Computed values

[PBEsol] In₄Ag₈Y₃Ce in Pm3̄m, cubic: theoretical band gap = 0.0 eV
[r2SCAN] PbTl₂I₄ in C2/m, monoclinic (remark: doubtful: it includes the strain energy of another functional's geometry): heat of formation = -0.9 eV atom⁻¹
[r2SCAN] Pd₂Ti₄Si₃Ge in Amm2, orthorhombic: transverse wave speed c_T in a polycrystalline solid = 3.939 km s⁻¹, Θ_D (elastic) = 528.5 K
[PBEsol] OsTaSb, (110)-oriented slab, slab thickness of about 13 Å, surface indexed in the ordered cell: theoretical band gap = 0.0 eV